DFT results

| crystal | symmetry | method | unit cell dimension a [angstrom] | cell length b [angstrom] | cell length c [angstrom] |
|---|---|---|---|---|---|
| Ca2YAu3 | C2/m, No. 12 | DFT (r2SCAN) | 5.064 | 15.37 | 3.589 |